We ran rev-vdW-DF2 on Si2H6* dissociation to 2 SiH3* on the Si termination of CoSi2(111), precovered with 9.9 Cl per nm² (surface cell area 1.12 nm²) (remark: this method missed its lab check on clean surfaces' barriers; the surface itself rearranges; the layer has a lower arrangement that the search missed; the layer rearranges into a higher form than its reference, and a lower one may exist; may include a further rebuilding of the surface; no saddle, and the path may rise further) and found that its barrier along the proposed path, relative to the adsorbed reactant is 4.19 eV. When the gas-phase protolysis NbH3Cp2 + HCOOH → NbH2(HCOO)Cp2 + H2 is calculated with PW6B95-D3(BJ)//ωB97X-D3(BJ) (remark: the same calculation in ωB97M-V missed its lab check on transition metals' reaction enthalpies), the enthalpy change from reactants to products at 298 K is -48.7 kJ mol⁻¹. We ran DD-PBE0 on HSE06 geometries on interstitial Si (Si_i) in 3C-carborundum (3C polytype, charge +3, spin 1/2, about C3v symmetry, nucleus: C with 4 Si at 1.82 to 1.90 Å, 3.65 Å from the atom with the most spin, mean of 3 alike) (remark: the cell is far too small for this state) and found that its carbon-13 contact hyperfine coupling is 30.1 MHz, its dipolar part of the ¹³C hyperfine interaction, (A∥ − A_iso)/2 is 0.07 MHz and its net spin within the atom's Voronoi cell is 0.005 electrons. When a surface Zn atom (bonded to 3 O, and to F of the adsorbate; 0.1 Å above the adsorbate-free surface's top heavy atom; Zn-O 1.96 to 2.09 Å, Zn-adsorbate F 1.90 Å) beside reacted NF3 (split into FN (on O) and 2 × F (on Zn)) on wurtzite (B4) ZnO with a bare (10-10) surface (adsorbed at a surface density of 0.75 × 10¹⁴ per cm²) is calculated with r²SCAN on r²SCAN+rVV10 geometries (remark: other products may be lower), the ground-state partial charge on Zn from Bader analysis is 1.34 e and the atoms-in-molecules (AIM) charge on Zn with the core vacancy present and its charge counted is 1.91 e.